Calculated properties

H interstitial defect in a low-density amorphous InGaZnO4 network (5.53 g cm⁻³), 168-atom supercell, sample 6 | r²SCAN + transition-state theory (remark: a learned potential made the glass; the activation energy is too high, to judge by measurements) | log₁₀(D / cm² s⁻¹) at 100 °C for E_F = E_CBM, including trapping at q = -1 -19.3 | log₁₀(D / cm² s⁻¹) at 200 °C for E_F = E_CBM, including trapping at q = -1 -15.8 | log₁₀(D / cm² s⁻¹) at 300 °C for E_F = E_CBM, including trapping at q = -1 -13.5 | log₁₀(D / cm² s⁻¹) at 400 °C for E_F = E_CBM, including trapping at q = -1 -11.9
interstitial H in amorphous In-Ga-Zn oxide (In:Ga:Zn = 5:1:6), mean over samples | HSE06 + transition-state theory with r²SCAN prefactors (remark: a learned potential made the glass; the activation energy is too high, to judge by measurements) | defect diffusivity at 100 °C in charge state +1, as log10(D in cm²/s) -15.5